{"compound": "trigonal TiMo5Al2C4", "space_group": "P3m1, #156", "system": "on the lattice of TiNb5Al2C4", "method": "DFT-r2SCAN", "avg. NN distance rNN [Å]": 2.264, "mean radius of the first coordination shell around the molybdenum site [Å]": 2.186}
{"compound": "rhombohedral CaCu4As2", "space_group": "R-3m, #166", "system": "+2.25% shear strain between [0001] and [1-100]", "method": "DFT-r2SCAN", "avg. NN distance rNN [Å]": 2.509, "d_min(Cu–first shell) [Å]": 2.427, "longest center-to-vertex distance in the Cu coordination polyhedron [Å]": 3.091}
{"compound": "delta-WN", "space_group": "P-6m2", "system": "+1.5% shear strain between [0001] and [1-100]", "method": "DFT-r2SCAN", "avg. NN distance rNN [Å]": 2.175, "d_min(N–first shell) [Å]": 2.175, "longest center-to-vertex distance in the N coordination polyhedron [Å]": 2.208}
{"compound": "tetragonal SrMg2CuGa", "space_group": "I4mm, #107", "system": "on the lattice of SrMg2AuGa", "method": "DFT-r2SCAN", "avg. NN distance rNN [Å]": 2.779, "⟨d⟩ from the Cu site to its 5 NNs [Å]": 2.723}